Simulation summary

1. [Co(C$_{2}$H$_{3}$N$_{3}$)(H$_{2}$O)$_{5}$]³⁺(aq) ⇌ [Co(C$_{2}$H$_{3}$N$_{3}$)(OH)(H$_{2}$O)$_{4}$]²⁺(aq) + H⁺(aq), ligand, in any protonation state: 1,2,4-triazole: LC-ωPBE-D3(BJ)/SMD//B3LYP-D4 with no outer waters and a literature proton hydration energy (remark: the same calculation in ωB97M-V/SMD missed its lab check; the method's mean absolute error on like measurements is 4.1 log units) pKa value at 25 °C -3.3